First-principles data

K2SrCdNiS4 in Cm / MACE-MPA-0 (machine-learned potential) / isotropic shear modulus μ (Hill approximation): 10.28 GPa / E_VRH: 26.20 GPa / max. Γ phonon freq. (computed cell): 271.9 cm^-1 / alloy formation enthalpy from the C2/m parent compounds K2SrCd2S4 and K2SrNi2S4: 49.71 meV per atom / VRH Poisson's ratio: 0.275 / polycrystalline longitudinal sound velocity: 3.232 km s⁻¹
Sr2Au3Pb in R-3m / PET-OMat-S (machine-learned potential) / isotropic shear modulus μ (Hill approximation): 10.61 GPa / E_VRH: 29.74 GPa / C11: 69.23 GPa / C12: 39.36 GPa / C13: 46.62 GPa / C33: 51.84 GPa
IrTeCl in P3m1 / PET-MAD-S 1.6+D3(BJ) (machine-learned potential) / isotropic shear modulus μ (Hill approximation): 22.73 GPa / E_VRH: 57.86 GPa / C11: 122.5 GPa / C12: 42.91 GPa / C13: 20.74 GPa / C33: 38.65 GPa
Hf3AgCu2 in P4/mmm / SevenNet-l3i5 (machine-learned potential) / isotropic shear modulus μ (Hill approximation): 28.22 GPa / E_VRH: 78.58 GPa / C11: 145.9 GPa / C12: 98.88 GPa / C13: 117.2 GPa / C33: 140.3 GPa
VPt5 in Cmmm / SevenNet-0 (machine-learned potential) / isotropic shear modulus μ (Hill approximation): 48.17 GPa / E_VRH: 135.0 GPa / VRH Poisson's ratio: 0.401 / polycrystalline longitudinal sound velocity: 3.969 km s⁻¹ / aggregate shear-wave velocity VS: 1.611 km s⁻¹ / θD from elastic constants: 218.7 K
BaCaW2O8 in I-4 / GGA-PBEsol / isotropic shear modulus μ (Hill approximation): 26.25 GPa / E_VRH: 69.99 GPa / max. Γ phonon freq. (computed cell): 916.7 cm^-1 / alloy formation enthalpy from the I41/a parent compounds BaWO4 and CaWO4: 31.59 meV per atom / VRH Poisson's ratio: 0.333 / polycrystalline longitudinal sound velocity: 4.066 km s⁻¹
cubic SrF2 in Fm-3m, started as Pnma / PET-OMAD-S (machine-learned potential) / isotropic shear modulus μ (Hill approximation): 35.64 GPa / E_VRH: 92.16 GPa / VRH Poisson's ratio: 0.293 / polycrystalline longitudinal sound velocity: 5.276 km s⁻¹ / aggregate shear-wave velocity VS: 2.855 km s⁻¹ / θD from elastic constants: 377.2 K; vs measured: shear modulus 34.9 GPa (260 K, Hill average of single-crystal elastic constants), Young's modulus 90 GPa (cubic, 293 K, polycrystal average from single-crystal data), Poisson's ratio 0.29, longitudinal speed of sound 5.208 km/s (300 K, Hill average of single-crystal elastic constants), transverse speed of sound 2.84 km/s (fluorite, polycrystal), Debye temperature 380 K
BaLaAuTe3 in Cmcm / MACE-MPA-0 (machine-learned potential) / isotropic shear modulus μ (Hill approximation): 12.25 GPa / E_VRH: 32.42 GPa / VRH Poisson's ratio: 0.323 / polycrystalline longitudinal sound velocity: 2.618 km s⁻¹ / aggregate shear-wave velocity VS: 1.339 km s⁻¹ / θD from elastic constants: 136.9 K
Cu2B2STe3 in C2 / optPBE-vdW / isotropic shear modulus μ (Hill approximation): 39.65 GPa / E_VRH: 100.6 GPa / max. Γ phonon freq. (computed cell): 556.6 cm^-1 / VRH Poisson's ratio: 0.268 / polycrystalline longitudinal sound velocity: 4.660 km s⁻¹ / aggregate shear-wave velocity VS: 2.623 km s⁻¹
TiCu5Sb in P4/mmm / PET-OMat-S (machine-learned potential) / isotropic shear modulus μ (Hill approximation): 22.23 GPa / E_VRH: 62.20 GPa / C11: 111.7 GPa / C12: 94.39 GPa / C13: 92.35 GPa / C33: 152.1 GPa
Ti3NbC2N2 in Cmmm / MACE-MPA-0 (machine-learned potential) / isotropic shear modulus μ (Hill approximation): 192.7 GPa / E_VRH: 476.5 GPa / VRH Poisson's ratio: 0.237 / polycrystalline longitudinal sound velocity: 9.713 km s⁻¹ / aggregate shear-wave velocity VS: 5.706 km s⁻¹ / θD from elastic constants: 870.5 K
Al4Ga2Sb5As in R3 / MACE-MPA-0 (machine-learned potential) / isotropic shear modulus μ (Hill approximation): 26.22 GPa / E_VRH: 67.46 GPa / C11: 88.74 GPa / C12: 38.65 GPa / C13: 29.13 GPa / C33: 102.8 GPa
ScNb2Ru3 in P4/mmm / GGA-PBEsol / isotropic shear modulus μ (Hill approximation): 73.71 GPa / E_VRH: 198.4 GPa / C11: 302.4 GPa / C12: 173.1 GPa / C13: 168.0 GPa / C33: 306.0 GPa
Y2In3Ga3N8 in P3m1 / PET-MAD-S 1.6 (machine-learned potential) / isotropic shear modulus μ (Hill approximation): 48.24 GPa / E_VRH: 129.9 GPa / C11: 219.2 GPa / C12: 96.76 GPa / C13: 96.19 GPa / C33: 252.8 GPa
Sn2SSe3 in Pmn21 / PET-OMAD-S+D3(BJ) (machine-learned potential) / isotropic shear modulus μ (Hill approximation): 24.18 GPa / E_VRH: 61.27 GPa / VRH Poisson's ratio: 0.267
BaCaMo2O8 in I-4 / vdW-DF2 / isotropic shear modulus μ (Hill approximation): 26.99 GPa / E_VRH: 71.10 GPa / max. Γ phonon freq. (computed cell): 834.1 cm^-1 / alloy formation enthalpy from the I41/a parent compounds BaMoO4 and CaMoO4: 32.13 meV per atom / VRH Poisson's ratio: 0.317 / polycrystalline longitudinal sound velocity: 4.825 km s⁻¹
Ba2SrIn2P4 in C2/m / PET-MAD-S 1.6 (machine-learned potential) / isotropic shear modulus μ (Hill approximation): 24.93 GPa / E_VRH: 62.77 GPa / max. Γ phonon freq. (computed cell): 315.0 cm^-1 / VRH Poisson's ratio: 0.259 / polycrystalline longitudinal sound velocity: 4.047 km s⁻¹ / aggregate shear-wave velocity VS: 2.309 km s⁻¹
Al2NP in P-4m2 / PET-OMat-S (machine-learned potential) / isotropic shear modulus μ (Hill approximation): 61.59 GPa / E_VRH: 157.7 GPa / C11: 226.2 GPa / C12: 58.78 GPa / C13: 96.64 GPa / C33: 137.1 GPa
Ti4AuAg in P4/mmm / EAM (force field) (remark: doubtful: it relaxed to a cell whose proportions differ from the given one's by over 8%) / isotropic shear modulus μ (Hill approximation): 28.42 GPa / E_VRH: 78.14 GPa / C11: 161.1 GPa / C12: 57.47 GPa / C13: 93.36 GPa / C33: 125.4 GPa
TiWRu6 in P4/mmm / PET-OMAD-S (machine-learned potential) / isotropic shear modulus μ (Hill approximation): 124.8 GPa / E_VRH: 325.8 GPa / C11: 397.4 GPa / C12: 222.9 GPa / C13: 222.0 GPa / C33: 381.3 GPa
Ti3HfZn4 in P4/mmm / GGA-PBEsol / isotropic shear modulus μ (Hill approximation): 51.94 GPa / E_VRH: 137.1 GPa / C11: 150.3 GPa / C12: 114.2 GPa / C13: 114.8 GPa / C33: 152.2 GPa
ScPdAs in F-43m / PET-OMAD-S (machine-learned potential) / isotropic shear modulus μ (Hill approximation): 39.74 GPa / E_VRH: 107.1 GPa / C11: 147.4 GPa / C12: 102.0 GPa / C44: 57.79 GPa / VRH Poisson's ratio: 0.348
TiNb2Si6 in C222 / PET-MAD-S 1.6 (machine-learned potential) / isotropic shear modulus μ (Hill approximation): 136.9 GPa / E_VRH: 317.0 GPa / VRH Poisson's ratio: 0.158 / polycrystalline longitudinal sound velocity: 8.052 km s⁻¹ / aggregate shear-wave velocity VS: 5.134 km s⁻¹ / θD from elastic constants: 692.4 K
AgAl2Se3I in Cm / MACE-MPA-0 (machine-learned potential) / isotropic shear modulus μ (Hill approximation): 14.07 GPa / E_VRH: 36.46 GPa / VRH Poisson's ratio: 0.296 / polycrystalline longitudinal sound velocity: 3.338 km s⁻¹ / aggregate shear-wave velocity VS: 1.798 km s⁻¹ / θD from elastic constants: 195.3 K
Pd3Al in P4/mbm / SevenNet-l3i5 (machine-learned potential) / isotropic shear modulus μ (Hill approximation): 51.92 GPa / E_VRH: 140.5 GPa / C11: 245.2 GPa / C12: 94.10 GPa / C13: 138.5 GPa / C33: 204.8 GPa
Zr2SiP3 in P-4m2 / MACE-MPA-0 (machine-learned potential) / isotropic shear modulus μ (Hill approximation): 89.91 GPa / E_VRH: 224.1 GPa / C11: 284.7 GPa / C12: 79.01 GPa / C13: 84.29 GPa / C33: 259.9 GPa
Y4AgZn in P4/mmm / MACE-MPA-0 (machine-learned potential) / isotropic shear modulus μ (Hill approximation): 24.83 GPa / E_VRH: 63.77 GPa / C11: 80.63 GPa / C12: 30.13 GPa / C13: 38.47 GPa / C33: 68.16 GPa
PtNi3Al4 in Cmmm / SevenNet-l3i5 (machine-learned potential) (remark: doubtful: it relaxed to a cell whose proportions differ from the given one's by over 8%) / isotropic shear modulus μ (Hill approximation): 26.77 GPa / E_VRH: 75.97 GPa / VRH Poisson's ratio: 0.419 / polycrystalline longitudinal sound velocity: 4.974 km s⁻¹ / aggregate shear-wave velocity VS: 1.856 km s⁻¹ / θD from elastic constants: 268.1 K
Ta5W3 in Cmmm / PET-MAD-S 1.6 (machine-learned potential) / isotropic shear modulus μ (Hill approximation): 49.48 GPa / E_VRH: 135.4 GPa / VRH Poisson's ratio: 0.368 / polycrystalline longitudinal sound velocity: 3.666 km s⁻¹ / aggregate shear-wave velocity VS: 1.674 km s⁻¹ / θD from elastic constants: 218.0 K
NiGa2Se4 in P-42m / PET-OMat-S (machine-learned potential) / isotropic shear modulus μ (Hill approximation): 16.19 GPa / E_VRH: 42.67 GPa / C11: 54.40 GPa / C12: 34.08 GPa / C13: 30.89 GPa / C33: 50.88 GPa
Be2HgZnTe4 in Pmm2 / N12 / isotropic shear modulus μ (Hill approximation): 26.48 GPa / E_VRH: 66.68 GPa / VRH Poisson's ratio: 0.259 / polycrystalline longitudinal sound velocity: 3.618 km s⁻¹ / aggregate shear-wave velocity VS: 2.064 km s⁻¹
Al7N2P5 in R3m / GGA-PBEsol / isotropic shear modulus μ (Hill approximation): 44.79 GPa / E_VRH: 116.9 GPa / C11: 154.2 GPa / C12: 70.00 GPa / C13: 59.33 GPa